Simulation summary

Crystal; Symmetry; Case; Functional; Remark; Result
gallium(III) sulfide; R3̄m; n-type carriers; r2SCAN + spin-orbit coupling; The undoped crystal's own electrons and holes change the coefficient by 10 μV/K or more up to 10¹⁸ per cm³ at 600 K and up to 10¹⁹ at 900 K, and the second set's often at heavier doping and lower temperature too. Those values hang on the gap, and on giving electrons and holes the same relaxation time. r2SCAN usually makes a gap too narrow. HSE06 gives these bands a gap of 1.01 eV; "Seebeck coefficient at 300 K (doping 1e+18 per cm³) -428 μV/K; Seebeck coefficient at 300 K (doping 1e+19 per cm³) -236 μV/K; Seebeck coefficient at 300 K (doping 1e+20 per cm³) -83 μV/K; Seebeck coefficient at 300 K (doping 1e+21 per cm³) -27 μV/K"
Zn₂Ti₃O₈ (zinc titanium oxide); C2/m; n-type carriers; HSE06 + spin-orbit coupling; -; "Seebeck coefficient at 300 K (doping 1e+18 per cm³) -560 μV/K; Seebeck coefficient at 300 K (doping 1e+19 per cm³) -363 μV/K; Seebeck coefficient at 300 K (doping 1e+20 per cm³) -179 μV/K; Seebeck coefficient at 300 K (doping 1e+21 per cm³) -59 μV/K"
Sr₂CdUO₆ (strontium cadmium uranium oxide); P2₁/c; holes; HSE06 + spin-orbit coupling; -; "Seebeck coefficient at 300 K (doping 1e+18 per cm³) 658 μV/K; Seebeck coefficient at 300 K (doping 1e+19 per cm³) 460 μV/K; Seebeck coefficient at 300 K (doping 1e+20 per cm³) 270 μV/K; Seebeck coefficient at 300 K (doping 1e+21 per cm³) 116 μV/K"
C₁₆H₆O₈Pb₂; C2/m; n-type carriers; HSE06 + spin-orbit coupling; -; "Seebeck coefficient at 300 K (doping 1e+18 per cm³) -547 μV/K; Seebeck coefficient at 300 K (doping 1e+19 per cm³) -349 μV/K; Seebeck coefficient at 300 K (doping 1e+20 per cm³) -154 μV/K; Seebeck coefficient at 300 K (doping 1e+21 per cm³) -43 μV/K"
LaGaF6; Fm-3m; electrons; HSE06 + spin-orbit coupling; -; "Seebeck coefficient at 300 K (doping 1e+18 per cm³) -442 μV/K; Seebeck coefficient at 300 K (doping 1e+19 per cm³) -248 μV/K; Seebeck coefficient at 300 K (doping 1e+20 per cm³) -88 μV/K"
LiP; P21/c; electrons; r2SCAN + spin-orbit coupling; The undoped crystal's own electrons and holes change the coefficient by 10 μV/K or more up to 10¹⁸ per cm³ at 900 K, and the second set's often at heavier doping and lower temperature too. Those values hang on the gap, and on giving electrons and holes the same relaxation time. r2SCAN usually makes a gap too narrow. HSE06 gives these bands a gap of 1.49 eV; "Seebeck coefficient at 300 K (doping 1e+18 per cm³) -428 μV/K; Seebeck coefficient at 300 K (doping 1e+19 per cm³) -237 μV/K; Seebeck coefficient at 300 K (doping 1e+20 per cm³) -91 μV/K; Seebeck coefficient at 300 K (doping 1e+21 per cm³) -51 μV/K"
sodalite-type strontium sulfoaluminate; I4̄3m; n-type carriers; r2SCAN + spin-orbit coupling; -; "Seebeck coefficient at 300 K (doping 1e+18 per cm³) -406 μV/K; Seebeck coefficient at 300 K (doping 1e+19 per cm³) -215 μV/K; Seebeck coefficient at 300 K (doping 1e+20 per cm³) -69 μV/K"
Ca₅Al₂P₆ (calcium aluminum phosphide); Pbam; n-type carriers; r2SCAN + spin-orbit coupling; The undoped crystal's own electrons and holes change the coefficient by 10 μV/K or more up to 10¹⁹ per cm³ at 900 K, and the second set's often at heavier doping and lower temperature too. Those values hang on the gap, and on giving electrons and holes the same relaxation time. r2SCAN usually makes a gap too narrow. HSE06 gives these bands a gap of 1.19 eV; "Seebeck coefficient at 300 K (doping 1e+18 per cm³) -471 μV/K; Seebeck coefficient at 300 K (doping 1e+19 per cm³) -278 μV/K; Seebeck coefficient at 300 K (doping 1e+20 per cm³) -118 μV/K; Seebeck coefficient at 300 K (doping 1e+21 per cm³) -12 μV/K"
ZnBa₂AsN; P2₁/m; n-type carriers; HSE06 + spin-orbit coupling; -; "Seebeck coefficient at 300 K (doping 1e+18 per cm³) -586 μV/K; Seebeck coefficient at 300 K (doping 1e+19 per cm³) -388 μV/K; Seebeck coefficient at 300 K (doping 1e+20 per cm³) -195 μV/K; Seebeck coefficient at 300 K (doping 1e+21 per cm³) -51 μV/K"
Sr3Mo2N6; Imm2; holes; r2SCAN + spin-orbit coupling; The undoped crystal's own electrons and holes change the coefficient by 10 μV/K or more up to 10¹⁸ per cm³ at 900 K, and the second set's often at heavier doping and lower temperature too. Those values hang on the gap, and on giving electrons and holes the same relaxation time. r2SCAN usually makes a gap too narrow. HSE06 gives these bands a gap of 2.00 eV; "Seebeck coefficient at 300 K (doping 1e+18 per cm³) 657 μV/K; Seebeck coefficient at 300 K (doping 1e+19 per cm³) 458 μV/K; Seebeck coefficient at 300 K (doping 1e+20 per cm³) 261 μV/K; Seebeck coefficient at 300 K (doping 1e+21 per cm³) 83 μV/K"
Tb₂SnS₅ (terbium tin sulfide); Pbam; n-type carriers; HSE; -; "Seebeck coefficient at 300 K (doping 1e+18 per cm³) -328 μV/K; Seebeck coefficient at 300 K (doping 1e+19 per cm³) -149 μV/K; Seebeck coefficient at 300 K (doping 1e+20 per cm³) -53 μV/K"
CaCl2-type calcium bromide; -; holes; HSE06 + spin-orbit coupling; -; "Seebeck coefficient at 300 K (doping 1e+18 per cm³) 497 μV/K; Seebeck coefficient at 300 K (doping 1e+19 per cm³) 302 μV/K; Seebeck coefficient at 300 K (doping 1e+20 per cm³) 136 μV/K; Seebeck coefficient at 300 K (doping 1e+21 per cm³) 77 μV/K"
KHTeOF4; P21; electrons; r2SCAN + spin-orbit coupling; -; "Seebeck coefficient at 300 K (doping 1e+18 per cm³) -561 μV/K; Seebeck coefficient at 300 K (doping 1e+19 per cm³) -364 μV/K; Seebeck coefficient at 300 K (doping 1e+20 per cm³) -178 μV/K; Seebeck coefficient at 300 K (doping 1e+21 per cm³) -58 μV/K"
BiRuSe (bismuth ruthenium selenide); P2₁/c; n-type carriers; r2SCAN + spin-orbit coupling; The undoped crystal's own electrons and holes change the coefficient by 10 μV/K or more up to 10¹⁹ per cm³ at 600 K and up to 10²⁰ at 900 K, and the second set's often at heavier doping and lower temperature too. Those values hang on the gap, and on giving electrons and holes the same relaxation time. r2SCAN usually makes a gap too narrow. HSE06 gives these bands a gap of 0.80 eV; "Seebeck coefficient at 300 K (doping 1e+18 per cm³) -523 μV/K; Seebeck coefficient at 300 K (doping 1e+19 per cm³) -327 μV/K; Seebeck coefficient at 300 K (doping 1e+20 per cm³) -149 μV/K; Seebeck coefficient at 300 K (doping 1e+21 per cm³) -44 μV/K"
LaBiOSe2; P4/nmm; electrons; r2SCAN + spin-orbit coupling; The undoped crystal's own electrons and holes change the coefficient by 10 μV/K or more up to 10¹⁹ per cm³ at 600 K and up to 10¹⁹ at 900 K, and the second set's often at heavier doping and lower temperature too. Those values hang on the gap, and on giving electrons and holes the same relaxation time. r2SCAN usually makes a gap too narrow. HSE06 gives these bands a gap of 0.44 eV; "Seebeck coefficient at 300 K (doping 1e+18 per cm³) -436 μV/K; Seebeck coefficient at 300 K (doping 1e+19 per cm³) -240 μV/K; Seebeck coefficient at 300 K (doping 1e+20 per cm³) -69 μV/K; Seebeck coefficient at 300 K (doping 1e+21 per cm³) -21 μV/K"
Cs2SrV4O12; P4/mmm; holes; HSE06 + spin-orbit coupling; -; "Seebeck coefficient at 300 K (doping 1e+18 per cm³) 652 μV/K; Seebeck coefficient at 300 K (doping 1e+19 per cm³) 454 μV/K; Seebeck coefficient at 300 K (doping 1e+20 per cm³) 261 μV/K; Seebeck coefficient at 300 K (doping 1e+21 per cm³) 87 μV/K"